Computed values

Task: estimate the r2SCAN+rVV10 with HSE06 band edges result for InGaP2(001) [zincblende (100)]/monoclinic Al2O3(100).
Answer: Ev(InGaP2) - Ev(Al2O3) 3.31 eV and Ec(InGaP2) - Ec(Al2O3) -1.55 eV

Q: What does r2SCAN+rVV10 with HSE06 band edges give for Fd-3m Lu2Ti2O7(110) on Fm-3m RbI(110), fit 2?
A: The Ev(Lu2Ti2O7) - Ev(RbI) is -1.05 eV and the Ec(Lu2Ti2O7) - Ec(RbI) is -1.39 eV.

Q: What does r2SCAN+rVV10 with HSE06 band edges give for BaNiF6(11-20)/WSe2(0001)?
A: The Ev(BaNiF6) - Ev(WSe2) is -3.52 eV and the Ec(BaNiF6) - Ec(WSe2) is -0.952 eV.

Task: estimate the r2SCAN+rVV10 with HSE06 band edges result for cubic CdSe(110)/BaSe(100).
Answer: Ev(CdSe) - Ev(BaSe) 0.248 eV and Ec(CdSe) - Ec(BaSe) -1.03 eV

Task: estimate the r2SCAN+rVV10 with HSE06 band edges result for PbSe(110)/Lu2Sn2O7(110).
Answer: Ev(PbSe) - Ev(Lu2Sn2O7) 2.66 eV and Ec(PbSe) - Ec(Lu2Sn2O7) -1.48 eV

Task: estimate the r2SCAN+rVV10 with HSE06 band edges result for Bi2Ti4O11(201)/Si(111).
Answer: Ev(Bi2Ti4O11) - Ev(Si) -2.53 eV and Ec(Bi2Ti4O11) - Ec(Si) -0.0919 eV

Q: What does r2SCAN+rVV10 with HSE06 band edges give for PtS(112)/Sr2Si(001)?
A: The Ev(PtS) - Ev(Sr2Si) is -0.650 eV and the Ec(PtS) - Ec(Sr2Si) is 0.125 eV.

Task: estimate the r2SCAN+rVV10 with HSE06 band edges result for Pm-3m SrTiO3(100) on P41212 MgAs4(101).
Answer: Ev(SrTiO3) - Ev(MgAs4) -2.63 eV and Ec(SrTiO3) - Ec(MgAs4) -0.695 eV